{"formula": "Au5AgFr2S4", "sg": "P-1", "xc": "r2SCAN meta-GGA", "electron effective mass m* [m_e]": 0.37}
{"formula": "Nb2NaCsO6", "sg": "Pm", "xc": "TPSSh", "calculated band gap [eV]": 2.66}
{"formula": "FrNiH", "sg": "Cmcm", "xc": "optB88-vdW", "volume per atom [Å^3/atom]": 24.1}
{"formula": "MoNbCN", "sg": "R3m", "case": "at 5 GPa", "xc": "r2SCAN meta-GGA", "lowest ω_opt(Γ) (< 0 if imaginary) [cm-1]": 167.1}
{"formula": "PbGe4O9", "sg": "C2", "xc": "HSE06 hybrid DFT", "lowest ω_opt(Γ) (< 0 if imaginary) [cm-1]": 54.26}
{"formula": "MoWTiSi6", "sg": "Fmm2", "xc": "DFT (PBEsol)", "bulk modulus B [GPa]": 199}
{"formula": "SnNbSSe3", "sg": "P3m1", "xc": "HSE06+D3(BJ)", "ΔEf [eV/atom]": -0.68}
{"formula": "Ga2Zn2Ca", "sg": "Fmmm", "xc": "DFT (PBEsol)", "volume per atom [Å^3/atom]": 18.4}
{"formula": "MgSeO4", "sg": "I-4", "xc": "HSE06 hybrid DFT", "calculated direct band gap [eV]": 6.271}
{"formula": "Mg4ZnS4Se", "sg": "R3m", "xc": "r²SCAN+rVV10", "volume per atom [Å^3/atom]": 22.5}
{"formula": "GaInLi2Se4", "sg": "I-4", "case": "at 4.5 GPa", "xc": "DFT (PBEsol)", "lowest ω_opt(Γ) (< 0 if imaginary) [cm-1]": 48.64, "⟨ε∞⟩": 6.230, "long-wavelength index of refraction (isotropic average)": 2.496, "signed birefringence (nε − nω)": 0.060}
{"formula": "Co4Ni2Pt3", "sg": "C2/m", "xc": "optB86b-vdW", "density of states N(E) averaged over approximately EF ± 0.4 eV [states/eV per atom]": 1.101, "near-EF spin polarization [%]": -60.14, "largest on-site spin moment [Bohr magnetons]": 1.804}
{"formula": "RbHS", "sg": "P2_1/m", "case": "-0.75% biaxial strain in the (010) plane", "xc": "r²SCAN+D3(BJ)-ATM", "static k value": 5.6}
{"formula": "Bi2Cu2O2SSe", "sg": "P4mm", "case": "+1.2% uniaxial strain along [001]", "xc": "rVV10", "lowest ω_opt(Γ) (< 0 if imaginary) [cm-1]": 41.56}
{"formula": "InGaPAs", "sg": "P3m1", "case": "-0.8% biaxial strain in the (10-10) plane", "xc": "PET-OMAD-S (machine-learned potential)", "volume per atom [Å^3/atom]": 23.8}
{"formula": "InAl2Rh3", "sg": "P4/mmm", "xc": "DFT (PBEsol)", "ΔEf [eV/atom]": -0.86}
{"formula": "Pb2SrCs2Se4", "sg": "C2/m", "case": "-1% biaxial strain in the (001) plane", "xc": "optPBE-vdW", "elastic strain energy [meV/atom]": 1.000, "mean in-plane stress σ∥ (positive = tensile) [GPa]": -0.407}
{"formula": "LiTaO3", "sg": "Pm-3m", "xc": "revTPSS", "calculated direct band gap [eV]": 3.140, "measured": "LiTaO3 (R3c): smallest direct gap 4.9 eV (298 K)"}
{"formula": "Hg2Pb2Se3Te", "sg": "P3m1", "xc": "r2SCAN meta-GGA", "calculated density [g/cc]": 6.904, "average nearest-neighbor distance [Å]": 2.805, "a-axis lattice constant [Å]": 4.410, "c-axis length [Å]": 16.85, "average distance from the Pb site to its 4 nearest neighbors [Å]": 3.043}
{"formula": "BiCs2OF5", "sg": "I4mm", "xc": "SevenNet-0 (machine-learned potential)", "ΔEf [eV/atom]": -2.16}
{"formula": "Zn3HgSTe3", "sg": "P3m1", "case": "+1.6% biaxial strain in the (10-10) plane", "xc": "GAM", "calculated band gap [eV]": 0.00}
{"formula": "GaNiAu2", "sg": "P4/mmm", "xc": "DFT (PBEsol)", "calculated density [g/cc]": 14.74, "average nearest-neighbor distance [Å]": 2.710, "a-axis lattice constant [Å]": 4.028, "c-axis length [Å]": 3.627, "average distance from the Au site to its 8 nearest neighbors [Å]": 2.710}
{"formula": "Ga7P5Sb2", "sg": "R3m", "xc": "DFT (PBEsol)", "elastic stiffness coefficient c44 [GPa]": 37.21, "Poisson's ratio νH in the Hill approximation": 0.261, "calculated Vickers hardness (empirical relation) [GPa]": 6.037, "aggregate compressional wave velocity VP [km/s]": 5.130, "aggregate shear-wave velocity VS [km/s]": 2.916, "Debye temperature ΘD from the average sound velocity [K]": 342.6}
{"formula": "Ti2Nb2CN", "sg": "Pm", "xc": "HSE06 hybrid DFT", "remark": "doubtful: it includes the strain energy of another functional's geometry", "ΔEf [eV/atom]": -0.98}
{"formula": "Mo2W2GeSi7", "sg": "P4mm", "xc": "DFT-LDA", "density of states N(E) averaged over approximately EF ± 0.4 eV [states/eV per atom]": 0.126}
{"formula": "PbTa2", "sg": "I4/mmm", "case": "-1.2% biaxial strain in the (110) plane", "xc": "r2SCAN meta-GGA", "density of states N(E) averaged over approximately EF ± 0.2 eV [states/eV per atom]": 0.349, "average band velocity magnitude at EF [10⁵ m/s]": 5.574, "elastic strain energy [meV/atom]": 5.709, "mean in-plane stress σ∥ (positive = tensile) [GPa]": -4.005}
{"formula": "Na2K3RbAs2", "sg": "P3m1", "case": "-1% uniaxial strain along [11-20]", "xc": "r2SCAN meta-GGA", "elastic strain energy [meV/atom]": 0.324, "uniaxial normal stress (compression negative) [GPa]": -0.314}
{"formula": "PdMg2O4", "sg": "Cmmm", "xc": "r2SCAN meta-GGA", "orientationally averaged effective hole mass (harmonic average) [m_e]": 1.913}
{"formula": "CdZn3Ba2O6", "sg": "C2", "xc": "PBEsol+D3(BJ)", "volume per atom [Å^3/atom]": 13.5}
{"formula": "HfAg2Cs2S4", "sg": "C222", "xc": "HSE06 hybrid DFT", "max. Γ phonon freq. (computed cell) [cm-1]": 372.2}
{"formula": "Rb2MgThSe4", "sg": "P2/m", "xc": "r2SCAN meta-GGA", "volume per atom [Å^3/atom]": 30.8}
{"formula": "Bi2CdMgK2", "sg": "P-4m2", "xc": "WC", "ΔEf [eV/atom]": -0.42}